Formula; Symmetry; System; Theory; Result
Zr₃CuZn₂; P4/mmm; at the lattice parameters of Ti₃CuZn₂; HSE06 hybrid DFT; theoretical band gap 0.0 eV
C₃IN; P2₁/m; under 3 GPa; HSE06+D3; "longest distance from C to its first shell of neighbours 1.350 Å; change in volume -22.09 %"
PbSiGe₆; I-4; under biaxial strain of +3% in the (001) plane; r2SCAN meta-GGA; lowest optical phonon at the zone centre (negative if imaginary) 65.18 cm⁻¹
BaLa₂Zn₂; Cmmm; -; PET-OMat-S (machine-learned potential); formation energy -0.1 eV per atom